Crystal  Space group  Method  Density [g/cm³]  Energy above competing phases [meV/atom]  Cohesive energy [eV/atom]
tetragonal CsAlTe2  I4/mcm  r2SCAN+rVV10  4.72  20  3.36